First-principles data

We ran r2SCAN+rVV10 on AgInGe2O6 (R3) and found that its mean density of states in a window of roughly ±0.2 eV centred on EF is 0.160 states/eV per atom.